Computed values

Within r2SCAN, an O atom (bonded to 1 In and 3 Zn; 2.89 Å from the defect) at interstitial H (charge -1; as a hydroxyl; nearest metals Zn at 2.4 Å, Zn at 2.4 Å, Zn at 2.5 Å, Zn at 2.5 Å and Ga at 2.6 Å) in a-InGaZnO₄ at a low density of 4.75 g/cm³ (remark: not checked against measurements; a learned potential made the glass; it may ionize in a larger cell; metals trap two of the electrons, and in HSE06 such forms are almost never as stable as charge +1; without the cell's charged background, about 0.2 eV higher per unit of positive charge; with the core hole its sign may differ) is found to have an initial-state O 1s binding-energy shift (relative to its element's mean in the defect-free film) of 0.07 eV and an initial-state O 1s binding-energy shift (relative to the same atom without the defect) of -0.04 eV.

An O atom (bonded to 3 Ga; 3.47 Å from the defect) at interstitial H (charge -1; as a hydroxyl; nearest metals Ga at 2.4 Å, Zn at 2.6 Å, In at 2.9 Å, Zn at 3.0 Å and Zn at 3.0 Å) in non-crystalline In–Ga–Zn oxide with [In]:[Ga]:[Zn] = 1:3:2 was studied in r2SCAN (remark: not checked against measurements; a learned potential made the glass; metals trap two of the electrons, and in HSE06 such forms are almost never as stable as charge +1; includes a lasting rearrangement of the glass; without the cell's charged background, about 0.2 eV higher per unit of positive charge; with the core hole its sign may differ), where its initial-state O 1s binding-energy shift (relative to its element's mean in the defect-free film) equals -0.15 eV and its initial-state O 1s binding-energy shift (relative to the same atom without the defect) equals -0.64 eV.

Within r2SCAN, an O atom (bonded to 2 Ga and 1 Zn; 3.99 Å from the defect) at interstitial H (charge -1; as a hydroxyl; nearest metals Ga at 2.4 Å, Ga at 2.5 Å, Zn at 2.5 Å, Ga at 2.7 Å and Ga at 2.9 Å) in amorphous gallium zinc oxide with an atomic Ga:Zn ratio of 1:1 (remark: not checked against measurements; a learned potential made the glass; metals trap two of the electrons, and in HSE06 such forms are almost never as stable as charge +1; includes a lasting rearrangement of the glass; without the cell's charged background, about 0.2 eV higher per unit of positive charge; with the core hole its sign may differ) is found to have an initial-state O 1s binding-energy shift (relative to its element's mean in the defect-free film) of -0.10 eV and an initial-state O 1s binding-energy shift (relative to the same atom without the defect) of 0.08 eV.

An O atom (neighbours Zn at 1.88 Å (which has 4 O), Zn at 1.90 Å (4 O), In at 2.13 Å (5 O); 3.12 Å from the defect) at an O vacancy holding one H (charge -1; as H on metal; the missing O was bonded to 1 In, 1 Ga and 2 Zn; nearest metals Zn at 2.1 Å, In at 2.3 Å, Zn at 2.3 Å, Ga at 2.5 Å and Ga at 3.4 Å) in amorphous In-Ga-Zn oxide (In:Ga:Zn = 1:1:2) was studied in r2SCAN (remark: not checked against measurements; a learned potential made the glass; metals trap two of the electrons, and in HSE06 such forms are almost never as stable as charge +1; includes a lasting rearrangement of the glass; without the cell's charged background, about 0.2 eV higher per unit of positive charge; with the core hole its sign may differ), where its initial-state O 1s binding-energy shift (relative to its element's mean in the defect-free film) equals -0.75 eV and its initial-state O 1s binding-energy shift (relative to the same atom without the defect) equals -1.20 eV.

An O atom (bonded to 2 In and 2 Ga; 3.76 Å from the defect) at an O vacancy holding one H (charge +1; as H on metal; the missing O was bonded to 1 In and 3 Zn; nearest metals In at 2.0 Å, Zn at 2.1 Å, Zn at 2.2 Å, Zn at 2.7 Å and Zn at 3.2 Å) in amorphous In-Ga-Zn oxide (In:Ga:Zn = 3:1:1) was studied in r2SCAN (remark: not checked against measurements; a learned potential made the glass; without the cell's charged background, about 0.2 eV higher per unit of positive charge; with the core hole its sign may differ), where its initial-state O 1s binding-energy shift (relative to its element's mean in the defect-free film) equals 0.57 eV and its initial-state O 1s binding-energy shift (relative to the same atom without the defect) equals -0.07 eV.

An O atom (bonded to 1 In and 2 Zn; 3.00 Å from the defect) at interstitial H (charge -1; as a hydroxyl; nearest metals Ga at 2.3 Å, Ga at 2.4 Å, Zn at 2.6 Å, Zn at 2.6 Å and Zn at 2.6 Å) in non-crystalline In–Ga–Zn oxide with [In]:[Ga]:[Zn] = 2:1:1 was studied in r2SCAN (remark: not checked against measurements; a learned potential made the glass; it may ionize in a larger cell; metals trap two of the electrons, and in HSE06 such forms are almost never as stable as charge +1; without the cell's charged background, about 0.2 eV higher per unit of positive charge; with the core hole its sign may differ), where its initial-state O 1s binding-energy shift (relative to its element's mean in the defect-free film) equals -0.54 eV and its initial-state O 1s binding-energy shift (relative to the same atom without the defect) equals 0.26 eV.

An O atom (bonded to 1 In and 2 Ga; 3.79 Å from the defect) at interstitial H (charge +1; as a hydroxyl; nearest metals Ga at 2.4 Å, In at 2.5 Å, Ga at 2.7 Å, Ga at 2.8 Å and In at 3.2 Å) in non-crystalline In–Ga–Zn oxide with [In]:[Ga]:[Zn] = 2:2:1 was studied in r2SCAN (remark: not checked against measurements; a learned potential made the glass; without the cell's charged background, about 0.2 eV higher per unit of positive charge; with the core hole its sign may differ), where its initial-state O 1s binding-energy shift (relative to its element's mean in the defect-free film) equals 0.26 eV and its initial-state O 1s binding-energy shift (relative to the same atom without the defect) equals 0.13 eV.

An O atom (bonded to 1 In and 2 Ga; 3.03 Å from the defect) at an O vacancy holding one H (charge +1; as H on metal; the missing O was bonded to 1 In and 2 Ga; nearest metals Ga at 1.8 Å, In at 1.9 Å, Ga at 2.2 Å, Ga at 3.6 Å and Ga at 3.7 Å) in non-crystalline In–Ga–Zn oxide with [In]:[Ga]:[Zn] = 1:2:1 was studied in r2SCAN (remark: not checked against measurements; a learned potential made the glass; includes a lasting rearrangement of the glass; without the cell's charged background, about 0.2 eV higher per unit of positive charge; with the core hole its sign may differ), where its initial-state O 1s binding-energy shift (relative to its element's mean in the defect-free film) equals -0.29 eV and its initial-state O 1s binding-energy shift (relative to the same atom without the defect) equals 0.14 eV.